{"formula": "Si3GeSn2", "sg": "Imm2", "case": "(001) in-plane biaxial strain of +2%, no out-of-plane cell relaxation", "xc": "PBE", "remark": "doubtful", "D(E) averaged from about 0.2 eV below to about 0.2 eV above EF [states/eV per atom]": 0.088}
{"formula": "VSTe", "sg": "P-3m1", "xc": "r²SCAN+rVV10", "D(E) averaged from about 0.2 eV below to about 0.2 eV above EF [states/eV per atom]": 0.248, "spin polarisation of the electronic states near the Fermi level [%]": -25.55, "largest on-site spin moment [μ_B]": 0.930}
{"formula": "Hf3TiN4", "sg": "R-3m", "case": "(10-10) in-plane biaxial strain of +2.4%, no out-of-plane cell relaxation", "xc": "PBE", "D(E) averaged from about 0.2 eV below to about 0.2 eV above EF [states/eV per atom]": 0.351, "elastic strain energy [meV atom⁻¹]": 23.43, "average in-plane stress (σxx + σyy)/2 (tensile > 0) [GPa]": 13.44}
{"formula": "Pt", "experimental value": "shear modulus = 61 GPa (fcc, commercial purity), Young's modulus = 173 GPa (fcc, 293 K), C11 = 346.7 GPa (single crystal, 300 K), C12 = 251 GPa (cubic, single crystal, 298 K)", "xc": "optB86b-vdW", "D(E) averaged from about 0.2 eV below to about 0.2 eV above EF [states/eV per atom]": 1.863, "avg. Fermi velocity vF [10⁵ m/s]": 4.158, "G_Hill [GPa]": 61.49, "polycrystalline Young's modulus (Hill) [GPa]": 171.4, "elastic stiffness coefficient c11 [GPa]": 331.8, "elastic stiffness coefficient c12 [GPa]": 236.7}
{"formula": "Ti2MoVSi4", "sg": "Pmm2", "case": "+3% (010) biaxial strain", "xc": "PBEsol", "D(E) averaged from about 0.2 eV below to about 0.2 eV above EF [states/eV per atom]": 0.718}
{"formula": "Mg4TlSb", "sg": "R-3m", "xc": "r2SCAN", "D(E) averaged from about 0.2 eV below to about 0.2 eV above EF [states/eV per atom]": 0.190}
{"formula": "VOBr", "case": "2D sheet, +4% equibiaxial in-plane strain", "xc": "revPBE", "D(E) averaged from about 0.2 eV below to about 0.2 eV above EF [states/eV per atom]": 0.817, "spin polarisation of the electronic states near the Fermi level [%]": 100, "largest on-site spin moment [μ_B]": 1.983, "elastic strain energy [meV atom⁻¹]": 24.12, "mean in-plane 2D stress (positive = tensile) [N/m]": 4.460}
{"formula": "Si3C2", "sg": "Imm2", "xc": "LAK", "D(E) averaged from about 0.2 eV below to about 0.2 eV above EF [states/eV per atom]": 0.128}